DFT results

crystal, space group, case, functional, remark, heat of solution of Fe from bulk iron [eV]
IrO2, P4_2/mnm, iron interstitial, PBEsol on r2SCAN geometries, not checked against measurements, 2.42